Calculated properties

Q: What does DFT (PBEsol) give for thorium monosilicide (P6_3/mmc) ([0001] axis strained uniaxially by +3%)?
A: The density of states within about 0.2 eV of the Fermi energy is 0.362 states/eV per atom, the average vF is 2.659 10⁵ m/s, the strain energy per atom is 14.77 meV per atom and the uniaxial stress (+ tensile, − compressive) is 4.796 GPa.

Task: estimate the DFT (PBE) result for CGe3 (P3m1).
Answer: density of states within about 0.2 eV of the Fermi energy 0.093 states/eV per atom, polycrystalline shear modulus in the Voigt-Reuss-Hill approximation 54.98 GPa, Young's modulus (Voigt–Reuss–Hill average) 135.6 GPa, c11 149.6 GPa, c12 50.52 GPa and c13 38.65 GPa

Q: What does PW91 give for Zr2Ti3N5 (R-3m)?
A: The density of states within about 0.2 eV of the Fermi energy is 0.412 states/eV per atom.

Task: estimate the DFT (PBEsol) result for Ag5Sn2Zr (Pmm2) ((100) in-plane biaxial strain of +1%).
Answer: density of states within about 0.2 eV of the Fermi energy 0.445 states/eV per atom, strain energy per atom 1.815 meV per atom and avg. in-plane stress (+ = tension) 1.481 GPa

Task: estimate the DFT (PBE) result for B2 CoFe (Pm-3m) (at 5 GPa).
Answer: density of states within about 0.2 eV of the Fermi energy 0.739 states/eV per atom, average vF 3.772 10⁵ m/s, spin polarization near the Fermi level -57.59 %, largest on-site spin moment 2.755 Bohr magnetons, direction-averaged Drude plasma frequency 6.399 eV and direction-averaged ρλ 7.374 10⁻¹⁶ Ω m²
Experimentally, CoFe (Pm-3m) at ambient pressure has an ordered moment of 2.9 μB (for Fe).

Task: estimate the r2SCAN+rVV10 result for CdGa2Pb2 (Cmmm).
Answer: density of states within about 0.2 eV of the Fermi energy 0.454 states/eV per atom

Q: What does DFT (r2SCAN) give for AuNi5Sn2 (Amm2) (pressure: 5 GPa)?
A: The density of states within about 0.2 eV of the Fermi energy is 0.538 states/eV per atom.

Q: What does DFT (r2SCAN) give for CNTaW (Pmm2) ([001] axis strained uniaxially by +1.5%)?
A: The density of states within about 0.2 eV of the Fermi energy is 0.087 states/eV per atom.